First-principles data

At the PET-OMat-S (machine-learned potential) level, a neutral scandium antisite on the platinum site (Sc_Pt) (next to 1 Al, 5 Ga and 3 Sc) in Sc2Pt2Ga3Al (space group Cm) (32-atom cell, from the pure elements) shows a formation energy E_f of 3.18 eV.

At the HSE06 level, the (110) surface of Ba2Sr8Mg (space group C2/m) (18.2 Å film) shows a theoretical E_gap of 0.00 eV.

According to HSEsol, a neutral tellurium vacancy defect (Vac_Te) (site 1 of 2) in CsCrTe2 (space group R3m) (28-atom cell) has a theoretical largest Eg near the Fermi energy of 0.505 eV, a theoretical energy gap between occupied and unoccupied states of 0.000 eV, a net spin magnetic moment per cell of 23 Bohr magnetons and a maximum atom-resolved spin moment of 3.711 Bohr magnetons.

At the HSE12 level, AlB2-type ScB2 shows a DOS within ~0.4 eV of EF of 0.205 states/eV per atom.

At the PET-MAD-S 1.6 (machine-learned potential) level, a neutral Re vacancy in LiReO3 (space group R3c) (40-atom cell, from the pure elements) shows a formation energy E_f of 0.72 eV.

At the N12 level, a neutral copper vacancy defect (Vac_Cu) in Sc4Cu2ZnAl (space group R-3m) (32-atom cell, from the pure elements) (remark: doubtful: it includes the strain energy of another functional's geometry) shows a formation energy E_f of 1.28 eV.

According to PBEsol, Mg substituting for In (next to 2 As and 2 P) in In5P2As2Sb (space group Cm) (1 in 15) has a substitution energy of -0.19 eV.

According to HSE06@PBE, the LiC2HO2(010) surface (space group P-1) (9.4 Å film) has a theoretical lowest direct band-gap energy E_dir of 4.497 eV.

At the HSE06 level, a neutral cesium vacancy defect (Vac_Cs) in elpasolite Cs2NaYCl6 (30-atom cell, from the pure elements) (remark: doubtful: it includes the strain energy of another functional's geometry) shows a formation energy E_f of 6.43 eV.

At the SevenNet-0 (machine-learned potential) level, Zr2MoB6 (space group P6/mmm) shows a lowest optical phonon frequency at Γ (imaginary shown as negative) of 155.2 1/cm.

At the WC level, a tin substitutional on zirconium (Sn_Zr) (next to 2 N and 2 O) in Zr8N3O2 (space group C2/m) (1 in 16) shows a DOS within ~0.4 eV of EF of 0.481 states/eV per atom.

According to LDA, a sulfur substitutional on oxygen (S_O) (site 2 of 3) in clinoenstatite-type MgGeO3 (1 in 24) (remark: doubtful: it includes the strain energy of another functional's geometry) has a substitution energy of 3.89 eV.